DFT results

Formula, System, Method, Remark, Result
dissociation of adsorbed CH3CH(CH3)OH into adsorbed CH3CH(CH3)O and H on O-precovered Mo(110) (10.7 O atoms per nm²), in-plane cell area 1.12 nm², optB88-vdW//rev-vdW-DF2, the same calculation in rev-vdW-DF2 missed its lab check on clean surfaces' barriers; the layer has a lower arrangement that the search missed; any barrier to entering the layer is left out, transition-state energy relative to the gas-phase reactant -0.68 eV
H2O2* → 2 OH* on Cl-precovered Rh(111) (6.0 Cl/nm²), in-plane cell area 1.01 nm², RPBE//rev-vdW-DF2, the saddle has no imaginary mode on a rigid slab; any barrier to entering the layer is left out; the saddle is mainly another motion than the bond's breaking, transition-state energy relative to the gas-phase reactant 0.14 eV
the reaction Ir(cod)(Cp)* → Ir(cod)* + (Cp)* on Ir(211) precovered with 7.7 O per nm², "1.82 nm² cell, cod: 1,5-cyclooctadiene", r2SCAN+rVV10//rev-vdW-DF2, the same calculation in rev-vdW-DF2 missed its lab check on clean surfaces' barriers; any barrier to entering the layer is left out; DFT didn't follow the whole path, transition-state energy relative to the gas-phase reactant -1.42 eV
dissociation step *Ru(CO)4 → *Ru(CO)3 + *CO on H/Ru(0001) with 9.8 H atoms per nm² already on the surface, in-plane cell area 1.02 nm², optB88-vdW//rev-vdW-DF2, the same calculation in rev-vdW-DF2 missed its lab check on clean surfaces' barriers, transition-state energy relative to the gas-phase reactant -3.27 eV
the reaction Al(C2H5)3* → Al(C2H5)2* + C2H5* on Al/Ir-terminated IrAl(110) precovered with 6.8 Cl per nm², 1.02 nm² cell, RPBE//rev-vdW-DF2, any barrier to entering the layer is left out; the saddle is mainly another motion than the bond's breaking, transition-state energy relative to the gas-phase reactant 0.56 eV
reaction Ni(iPr-dad)2* → Ni(CH3CH(CH3)NCHCHNC(CH3)CH3)(iPr-dad)* + H* on Al/Ni-terminated NiAl(110) precovered with 0.6 iPr-dad per nm², "1.64 nm² cell, iPr-dad: 1,4-diisopropyl-1,4-diazabutadiene", RPBE//rev-vdW-DF2, any barrier to entering the layer is left out, transition-state energy relative to the gas-phase reactant 2.11 eV
the reaction Cu(acac)2* → Cu(CH3C(O)CHC(CH2)O)(acac)* + H* on Al-terminated θ-CuAl2(001) precovered with 5.5 CH3 per nm², "1.83 nm² cell, acac: acetylacetonate", optB88-vdW//rev-vdW-DF2, "the same calculation in rev-vdW-DF2 missed its lab check on clean surfaces' barriers; the surface itself rearranges; the layer rearranges into a higher form than its reference, and a lower one may exist; any barrier to entering the layer is left out", transition-state energy relative to the gas-phase reactant -2.70 eV
reaction SiH3N(CH3)2* → N(CH3)2* + SiH3* on Si-terminated MnP-type RhSi(011) (axes b < a < c) precovered with 10.1 F per nm², in-plane cell area 1.58 nm², RPBE//rev-vdW-DF2, "the layer has a lower arrangement that the search missed; the barrier may be far too high, as the path may not begin at the reactant's lowest pose; the surface itself rearranges; counts from the reactant's rearranged layer; the top may be too high, as its layer is in a higher form than the reactant's; may include a further rebuilding of the surface; any barrier to entering the layer is left out; only an estimate, as no saddle converged; further bonds break past the saddle", transition-state energy relative to the gas-phase reactant 0.64 eV
reaction Ti(N(CH3)2)3(Cp)* → Ti(N(CH3)2)3* + (Cp)* on Si-terminated C54-TiSi2(111) precovered with 3.3 N(CH3)2 per nm², in-plane cell area 1.82 nm², RPBE//rev-vdW-DF2, -, transition-state energy relative to the gas-phase reactant 4.30 eV
reaction Co(tmeda)Cl2* → Co(CH3N(CH3)CH2CHN(CH3)CH3)Cl2* + H* on Si-terminated CoSi2(111) precovered with 8.1 Cl per nm², "1.49 nm² cell, tmeda: tetramethylethylenediamine", r2SCAN+rVV10//rev-vdW-DF2, "the same calculation in rev-vdW-DF2 missed its lab check on clean surfaces' barriers; the barrier may be far too high, as the path may not begin at the reactant's lowest pose; the surface itself rearranges", transition-state energy relative to the gas-phase reactant 1.54 eV
SiH3CH3* dissociation into SiH2CH3* and H* on the Si-terminated (112) surface of tetragonal MoSi2 with 5.6 preadsorbed I atoms per nm², in-plane cell area 1.24 nm², r2SCAN+rVV10//rev-vdW-DF2, "the same calculation in rev-vdW-DF2 missed its lab check on clean surfaces' barriers; the barrier may be far too high, as the path may not begin at the reactant's lowest pose; the surface itself rearranges; the layer rearranges into a higher form than its reference, and a lower one may exist; the search may have missed a lower arrangement of the layer", transition-state energy relative to the gas-phase reactant 0.69 eV
elementary step Si2H6* → 2 SiH3* on HfSi(210) with Si termination (indexed with b < c < a), -, optB88-vdW//rev-vdW-DF2, the same calculation in rev-vdW-DF2 missed its lab check, transition-state energy relative to the gas-phase reactant -1.34 eV
the reaction AlH3(N(CH3)3)* → AlH3* + N(CH3)3* on Al-terminated Al3Ti(110) precovered with 7.1 CH3 per nm², 1.4 nm² cell, RPBE//rev-vdW-DF2, the layer has a lower arrangement that the search missed; the search may have missed a lower arrangement of the layer; the layer is metastable; the top lies below the separated reactants or products, "transition-state energy relative to the gas-phase reactant 0.72 eV; change in apparent activation energy relative to the clean surface, both measured from the gas phase 0.89 eV"
the reaction WBr5* → WBr4* + Br* on Si-terminated tetragonal WSi2(112) precovered with 6.4 Cl per nm², 1.24 nm² cell, RPBE//rev-vdW-DF2, "the layer has a lower arrangement that the search missed; the surface itself rearranges; the layer rearranges into a higher form than its reference, and a lower one may exist; may include a further rebuilding of the surface; any barrier to entering the layer is left out", transition-state energy relative to the gas-phase reactant 0.98 eV
the reaction Ni(CO)4* → Ni(CO)3* + CO* on Si-terminated NiSi2(111) precovered with 2.6 N(CH3)2 per nm², 1.15 nm² cell, rev-vdW-DF2, this method missed its lab check on clean surfaces' barriers, transition-state energy relative to the gas-phase reactant 0.40 eV